Simulation summary

| Compound | Method | Remark | Result |
|---|---|---|---|
| O vacancy with one H inside, in amorphous InTiO (cation ratio In:Ti = 5:1) | HSE06 (relaxed in HSE06) | a learned potential made the glass; not checked against measurements; the RPA puts such levels lower in energy; single trapped electrons weren't searched, and may be lower in hybrids; some of its traps are shallow in r2SCAN, and may ionise in a larger cell; leaves out sites that trap nothing; at some sites another trap is over 1 eV lower | standard deviation of the (+1/-1) charge transition level over sites 0.26 eV; standard deviation over sites of the transition level ε(+1/-1), including any exothermic hop at each charge 0.26 eV |
| hydrogen interstitial (H_i) in a-In-W-Zn-O with In:W:Zn = 3:1:2 | DD-PBE0 | a learned potential made the glass; not checked against measurements; single trapped electrons weren't searched, and may be lower in hybrids | standard deviation of the (+1/-1) charge transition level over sites 0.24 eV; standard deviation over sites of the transition level ε(+1/-1), including any exothermic hop at each charge 0.25 eV; std. dev. among sites of the +1/-1 transition energy level (only hydride sites kept for q = -1) 0.23 eV |